Q: What does DFT-HSE06 give for Ir on Ga's site in ZnInGaO4 (space group R3m)?
A: The nearest-neighbour distance d_NN of Ir (neighbour: O), charge +3 is 1.84 Å, the Ir displacement from the ideal lattice site, charge state +3 is 0.12 Å, the nearest-neighbour distance d_NN of Ir (neighbour: O), charge +2 is 1.89 Å, the Ir displacement from the ideal lattice site, charge state +2 is 0.01 Å, the nearest-neighbour distance d_NN of Ir (neighbour: O), charge +1 is 1.91 Å and the Ir displacement from the ideal lattice site, charge state +1 is 0.11 Å.

Task: estimate the RPBE result for interstitial O at the Σ9 (221)[1-10] symmetric tilt grain boundary in fluorite CoSi2 (one solute atom per 1.27 nm²) (remark: not checked against measurements).
Answer: minimum segregation energy over all sites, referenced to an interstitial site in bulk CoSi2 (negative = attractive) -1.25 eV

Q: What does RPBE + transition-state theory with a kT/h prefactor give for an O vacancy near the interface of SiO2 on relaxed Si0.25Ge0.75(001) (0.1 Å into the Si0.25Ge0.75 from interface 1, total charge 0, reaction: Si-Si + H2 → Si-H + H-Si) (remark: one path at one site in one model; the reactants have a lower arrangement; not checked against measurements)?
A: The log₁₀ of the forward reaction rate (s⁻¹) including zero-point energy at 125 °C is -5.5 and the log₁₀ of the forward reaction rate (s⁻¹) including zero-point energy at 400 °C is 2.2.

Task: estimate the LAK on r²SCAN geometries result for Si3Ge (P-4m2) with Bi on 12.5% of the Ge sites (1.5×10²¹ cm⁻³) (ordered alloy, periodic array of neutral dopants, at the undoped r2SCAN lattice, no spin-orbit coupling) (remark: the same calculation in HSE06 missed its lab check).
Answer: optical mass for the same number of electrons added to the frozen bands of the undoped host 0.473 m0 and bare plasma frequency ω_p of the pristine host under rigid-band n-type doping to the same carrier density 2.10 eV

Q: What does RPBE//r²SCAN+rVV10 give for the ligand transfer F* + SOCl2 → Cl* + SOFCl, which hands Cl to a top Hf atom (originally bonded to 5 F and 3 O) on m-HfO2(-111) fluorinated to 18.3 F per nm² (surface area of 1.31 nm² per cell) (remark: not checked against measurements; the starting site has a lower form; the surface is metastable, as it has a lower form)?
A: The energy of adsorption before the reaction step (negative if bound) is 0.44 eV.

Task: estimate the PBE0-D3(BJ)//ωB97X-D3(BJ) result for gaseous WFCl (name: chlorofluorotungsten) (remark: the singlet is spin-contaminated, so the true gap is probably about twice this; a ground state's spin is unsure).
Answer: triplet-to-singlet electronic energy change 0.24 eV

Q: What does r²SCAN+rVV10 give for one Cr atom on free-standing monolayer 1T-TiS2 with one S vacancy in the upper face (where it lands from below) (remark: this method missed its lab check)?
A: The z coordinate relative to the sheet's mid-plane is -2.35 Å.

Q: What does r²SCAN+rVV10 give for SiH3(NiPr2)/Si(100)-(2×1)-F (one F bonded to each dimer atom) (molecularly adsorbed at 0.85 per nm²) (remark: at best metastable, as a reacted form is lower in r2SCAN+rVV10)?
A: The shortest non-bonded adsorbate Si to surface F distance is 3.01 Å and the maximum adsorption-induced Si–H bond length change is 0.029 Å.

Task: estimate the DFT-HSE06 result for the point defect Si(i) in triclinic ordered Hf0.5Zr0.5O2 (space group #2) (ordered alloy) (remark: a further charge may be stable; a lower state may be missing; this method missed its lab check).
Answer: highest stable charge q 4 e and lowest stable net charge 0.00 e

Q: What does LAK on r²SCAN geometries give for an O atom (neighbours Zn at 1.92 Å (which has 4 O), Zn at 2.01 Å (3 O), Zn at 2.07 Å (4 O), Zn at 2.13 Å (4 O); 2.49 Å from the defect) at an O vacancy (charge 0; the missing O was bonded to 1 In and 3 Zn; nearest metals In at 1.6 Å, Zn at 1.8 Å, Zn at 2.3 Å, Zn at 2.4 Å and Ga at 3.6 Å) in amorphous multicomponent oxide with In, Ga and Zn cations in a mole ratio of 1:1:2 (remark: such values missed their lab check; a learned potential made the glass; the sign means little, as η is near 1)?
A: The C_Q(¹⁷O) is 1.60 MHz and the EFG asymmetry parameter η is 0.94.

Task: estimate the DFT-r2SCAN result for N trapped at a vacancy of Ni in NiSi (space group Pnma) (N next to 3 Si and 1 Ni).
Answer: shortest N-Si interatomic distance 1.80 Å, shortest N-Ni interatomic distance 1.93 Å and d(N–V_Ni) with the vacancy at the nearest ideal Ni site 1.02 Å

Task: estimate the DFT-r2SCAN result for a terminal O with a dangling bond, attached to one Si, near the interface of SiO2 on Si(001) in model 2 (3.4 Å into the amorphous SiO2 from interface 2, total charge 0, reaction: O-H + H′2 → O-H′ + HH′) (remark: one path at one site in one model; only H's modes are counted; the same calculation in HSE06 missed its lab check).
Answer: vibrational zero-point term in the forward activation barrier for ¹H -0.086 eV, forward-barrier shift from zero-point motion with deuterium -0.061 eV, zero-point vibrational energy correction to the reverse activation barrier, ordinary hydrogen (¹H) -0.088 eV, zero-point energy correction to the reverse barrier for deuterium -0.062 eV, zero-point vibrational energy (ZPVE) correction to the energy of reaction, with H 0.002 eV and ZPE(final state) − ZPE(initial state), D isotope 0.001 eV

Q: What does DFT-r2SCAN give for Ru replacing Re at the I_2 fault, (0001) plane, in hexagonal Re (space group #194) (remark: not checked against measurements)?
A: The segregation energy at the site closest to the fault plane (negative = bound) is 0.151 eV and the E_seg at the most stable site near the fault, negative for binding is -0.019 eV.

Task: estimate the B2GP-PLYP-D3(BJ)//ωB97X-D3(BJ) result for the gas-phase dissociative ionization e⁻ + Hf(NEtMe)4 → Hf(NEtMe)3⁺ (rearranged) + NEtMe + 2 e⁻ (remark: not checked against measurements).
Answer: thermochemical threshold at 0 K 8.95 eV

Task: estimate the ωB97M-V//ωB97X-D3(BJ) result for gas-phase CuF(OH) fragmenting into Cu(OH) and atomic fluorine (remark: not checked against measurements; the double hybrid and the other functionals disagree).
Answer: bond dissociation energy (BDE) at 0 K 3.86 eV

Q: What does B2GP-PLYP-D3(BJ)//ωB97X-D3(BJ) give for the PF3⁺ + Ni + 2e⁻ fragmentation channel of gas-phase Ni(PF3) under electron ionization (remark: not checked against measurements; the double hybrid and the other functionals disagree)?
A: The thermochemical threshold at 0 K is 13.70 eV.

Task: estimate the optB88-vdW//rev-vdW-DF2 result for the reaction CHC* + O* → C2* + OH* on Mo(111) (remark: not checked against measurements).
Answer: reaction energy relative to isolated adsorbed species, without coadsorbate interactions 0.28 eV

Q: What does optB88-vdW//rev-vdW-DF2 give for an adlayer of COD on Ru(0001) (1.02 nm² cell, cod: 1,5-cyclooctadiene) (remark: not checked against measurements)?
A: The integral adsorption energy per adsorbate at 1.0 nm⁻² (negative if bound) is -2.04 eV, the integral adsorption energy per adsorbate at 2.0 nm⁻² (negative if bound) is -1.74 eV, the integral adsorption energy per adsorbate at 2.9 nm⁻² (negative if bound) is -1.62 eV and the integral adsorption energy per adsorbate at 3.9 nm⁻² (negative if bound) is -1.16 eV.

Task: estimate the TASK on r²SCAN geometries result for P-doped SiGe (F-43m, 3.7×10²⁰ cm⁻³, 1.56% of Ge sites substituted) (ordered alloy, periodic dopants in charge state q = 0, undoped lattice parameters from r2SCAN, w/o SOC) (remark: not checked against measurements).
Answer: Fermi level position above the CBM (pristine host, same electron density, compensating jellium) 0.148 eV

Q: What does r²SCAN+rVV10 give for the band of the rock of SiH3 bonded to Si (mixed with the motion of the slab's own bonds; 2 modes per cell) at the reacting site after the step SiH4(g) → SiH3* + H* (at the two atoms of one dimer (bare Si and bare Si)) on clean Si0.75Ge0.25(001)-2×1 (2.4 nm² cell) (remark: not checked against measurements; this method's intensities are noisy on Si and Ge, and weak ones by twofold or more; the product may have lower forms)?
A: The IR intensity per cell with the field normal to the surface is 1.4 km/mol.

Task: estimate the PBEsol ΔSCF on r²SCAN+rVV10 geometries result for an N atom (in C2H6N; bonded to 2 C, and to Al of the surface) of the adsorbed product of the step Hf(NMe2)4 → Hf(NMe2)3* + NMe2* on bare (10-10) face of AlN (θ = 1.08 nm⁻²) (remark: its lab check passed, but had no case like this; the product may have lower forms).
Answer: E_B(N 1s) (adsorbate-free surface E_vac = 0, calibrated to one experimental line) 402.91 eV and nitrogen 1s core-electron binding energy shift (ΔCEBE) from the same level in the substrate 1.56 eV

Q: What does r²SCAN+rVV10 give for a free-standing (110) film of 8 cation layers cut from monoclinic (P21/c) ZrO2 (with 3 × (O replaced by NH) on each face per 39 Å² cell) (remark: not checked against measurements; sensitive to the arrangement of H; the k-mesh can miss a band edge)?
A: The ionization energy averaged over both surfaces is 5.11 eV, the mean electron affinity of the two faces is 1.39 eV and the theoretical electronic band gap (counting any surface states) is 3.72 eV.

Q: What does ωB97M-V/SMD//B3LYP-D4 give for the Si–O bond-breaking reaction with two HF in aqueous etching of SiO2, modeled by the Si(OH)2F-OSi(OH)3 cluster (3 additional explicit water molecules, 1 M preassociated etchant, associative pathway) (remark: this method missed its lab check; in ωB97M-V/SMD it lies below a neighboring minimum, so is no barrier from that side)?
A: The ΔG(TS3, Si–O cleavage) vs. separated reactants at 25 °C is 38.1 kJ mol⁻¹.

Task: estimate the DFT-PBEsol result for perovskite-phase LaAlO3 (single-domain I4/mcm film, (001) orientation, biaxial strain of -1%, a ≤ b in pseudocubic notation, fixed cell at 0 K) (remark: not checked against measurements).
Answer: secant permittivity along the film normal between ±1 MV/cm 27.4, electric-field-induced polarisation normal to the film plane at 1 MV/cm 2.34 μC/cm2 and electrostatic energy density stored at 1 MV/cm along the film normal 1.18 J/cm³